Simulation summary

r²SCAN predicts that La(SH)$_{3}$ (space group P6$_{3}$/m) has a mean Bader atomic volume of lanthanum of 20.6 Å3, a mean Bader atomic volume of hydrogen of 8.0 Å3 and a mean Bader atomic volume of sulfur of 26.3 Å3.

r²SCAN predicts that NaAcBe2H8 (space group P-3) has a mean Bader atomic volume of sodium of 10.3 Å3, a mean Bader atomic volume of actinium of 23.3 Å3, a mean Bader atomic volume of beryllium of 2.2 Å3 and a mean Bader atomic volume of hydrogen of 12.7 Å3.

r2SCAN+rVV10 gives Cs3BiBr6 (space group P42/m) a mean Bader atomic volume of cesium of 38.2 Å3, a mean Bader atomic volume of bismuth of 21.6 Å3 and a mean Bader atomic volume of bromine of 40.7 Å3.

r²SCAN predicts that Rb$_{3}$Pm$_{2}$SmO$_{6}$ (space group C2/m) has a mean Bader atomic volume of rubidium of 24.1 Å3, a mean Bader atomic volume of promethium of 16.7 Å3, a mean Bader atomic volume of samarium of 16.1 Å3 and a mean Bader atomic volume of oxygen of 16.5 Å3.

r2SCAN+rVV10 gives Rb$_{2}$AuAsS$_{4}$ (space group P2$_{1}$/m) a mean Bader atomic volume of rubidium of 27.6 Å3, a mean Bader atomic volume of gold of 29.8 Å3, a mean Bader atomic volume of arsenic of 14.2 Å3 and a mean Bader atomic volume of sulfur of 31.3 Å3.

r²SCAN gives Mo$_{8}$Ga$_{40}$C (space group R$\bar{3}$) a mean Bader atomic volume of molybdenum of 16.5 Å3, a mean Bader atomic volume of gallium of 17.4 Å3 and a mean Bader atomic volume of carbon of 14.9 Å3.

r2SCAN+rVV10 gives Cs$_{7}$TaO$_{6}$ (space group Ibam) a mean Bader atomic volume of cesium of 36.1 Å3, a mean Bader atomic volume of tantalum of 11.9 Å3 and a mean Bader atomic volume of oxygen of 19.3 Å3.

r2SCAN+rVV10 gives TlSe-type InGaSe$_{2}$ a mean Bader atomic volume of indium of 25.4 Å3, a mean Bader atomic volume of gallium of 13.7 Å3 and a mean Bader atomic volume of selenium of 30.6 Å3.

r²SCAN predicts that Tl2MgSnO6 (space group R3) has a mean Bader atomic volume of thallium of 16.0 Å3, a mean Bader atomic volume of magnesium of 4.7 Å3, a mean Bader atomic volume of tin of 9.9 Å3 and a mean Bader atomic volume of oxygen of 13.0 Å3.

r²SCAN predicts that Y3Mg3Ag2Au (space group P-62m) has a mean Bader atomic volume of yttrium of 18.3 Å3, a mean Bader atomic volume of magnesium of 8.8 Å3, a mean Bader atomic volume of silver of 40.8 Å3 and a mean Bader atomic volume of gold of 46.4 Å3.

r²SCAN gives Sr$_{2}$PdPt (space group P4/mmm) a mean Bader atomic volume of strontium of 18.3 Å3, a mean Bader atomic volume of palladium of 31.1 Å3 and a mean Bader atomic volume of platinum of 32.1 Å3.

r²SCAN gives Zr$_{4}$RuN$_{2}$ (space group Cmcm) a mean Bader atomic volume of zirconium of 14.1 Å3, a mean Bader atomic volume of ruthenium of 26.4 Å3 and a mean Bader atomic volume of nitrogen of 13.0 Å3.